DFT results

vdW-DF run on Pb2ClF5 (space group I4mm) (remark: doubtful: it relaxed to a cell whose proportions differ from the given one's by over 8%) finished: effective mass of electrons = 2.88 mₑ
DFT-HSE06 run on InBiO2S (space group P4mm, #99) finished: effective mass of electrons = 0.34 mₑ
DFT-r2SCAN run on CdSb2 (space group P4_32_12, #96) finished: effective mass of electrons = 0.12 mₑ
vdW-DF3-opt1 run on RbBrF2 (space group R-3m, #166) finished: effective mass of electrons = 1.07 mₑ
DFT-HSE06 run on KLuO2 (space group P63/mmc) finished: effective mass of electrons = 0.41 mₑ
DFT-PBEsol run on MgCd3S2Te2 (space group Pm) finished: effective mass of electrons = 0.11 mₑ
LDA+U run on CsLi2VO4 (space group I-42m) finished: effective mass of electrons = 2.92 mₑ
DFT-r2SCAN run on Ta3Li2NaO6 (space group Cm, #8) (remark: doubtful) finished: effective mass of electrons = 1.29 mₑ
DFT-r2SCAN run on SrRbCO3F (space group P-6m2, #187) finished: effective mass of electrons = 0.57 mₑ
DFT-PBEsol run on WCaSe4 (space group I4_1/a, #88) finished: effective mass of electrons = 0.76 mₑ
mBEEF run on AlAuS2 (space group P6_3/mmc, #194) finished: effective mass of electrons = 0.31 mₑ
optB86b-vdW run on TiSiO4 (space group Pnc2, #30) finished: effective mass of electrons = 2.36 mₑ
DFT-r2SCAN run on Al2ScN3 (space group Imm2, #44) finished: effective mass of electrons = 0.52 mₑ
DFT-PBEsol run on B4N3P (space group Cm, #8) finished: effective mass of electrons = 0.34 mₑ
DFT-PBEsol run on K2FrF3 (space group P-3m1, #164) finished: effective mass of electrons = 0.40 mₑ
DFT-PBEsol run on MgLaLuSiO6 (space group R3) (remark: doubtful: two programs disagree under PBEsol) finished: effective mass of electrons = 2.34 mₑ
PBEsol+D3(BJ) run on ordered Al0.25In0.75Se2 (space group Cm, #8) finished: effective mass of electrons = 0.15 mₑ
DFT-HSE06 run on LiSrAs (space group P6_3/mmc, #194) (remark: doubtful) finished: effective mass of electrons = 0.41 mₑ
DFT-PBEsol run on BeCd3SeTe3 (space group R3m, #160) finished: effective mass of electrons = 0.08 mₑ
DFT-r2SCAN run on Cs3Bi3Te2SSe3 (space group Cm) finished: effective mass of electrons = 0.20 mₑ
HLE17 run on Na2KAsO4 (space group I-42m, #121) finished: effective mass of electrons = 0.63 mₑ
DFT-r2SCAN run on Pb3SO4I2 (space group Amm2, #38) finished: effective mass of electrons = 0.53 mₑ
DFT-r2SCAN run on CdZnMg4S6 (space group C2/m, #12) (remark: doubtful) finished: effective mass of electrons = 0.35 mₑ
LMBJ run on In2BaP2 (space group R-3m, #166) finished: effective mass of electrons = 0.13 mₑ
DFT-r2SCAN run on ordered Ba0.5Sr0.5BiBS4 (space group Cm, #8) (remark: doubtful) finished: effective mass of electrons = 0.57 mₑ
r²SCAN+D3(BJ) run on ordered Sr2.5Ca0.5Ga2As4 (space group C2, #5) finished: effective mass of electrons = 0.34 mₑ
DFT (LDA) run on ZnSe2C2O6F6 (space group R-3, #148) finished: effective mass of electrons = 0.94 mₑ
DFT-r2SCAN run on CaAl2S4 (space group I422) (remark: doubtful) finished: effective mass of electrons = 0.55 mₑ
TASK run on Sr2PdH4 (space group I4/mmm) finished: effective mass of electrons = 0.45 mₑ
r²SCAN+rVV10 run on BiAsSeTe2 (space group R-3m) finished: effective mass of electrons = 0.10 mₑ
DFT-r2SCAN run on SrAsH (space group P2_1/m, #11) finished: effective mass of electrons = 0.42 mₑ
DFT-r2SCAN run on AlGa2YN4 (space group Pm, #6) finished: effective mass of electrons = 0.20 mₑ